Computed values

r2SCAN predicts that the (0 1 0) face of orthorhombic YAsSe in Pnma, orthorhombic (7.7 Å thick film) has a surface energy σ of 0.87 J m⁻².
PBEsol gives the (001) surface of In2S2Se in C2/c (11.9 Å film) a surface energy σ of 0.13 J m⁻².